Compound & Space group & System & Theory & Conduction-band effective mass [m_0] \\
\hline
tetragonal MgSn3O4 & No. 99 & external pressure of 1.5 GPa & SCAN & 0.41 \\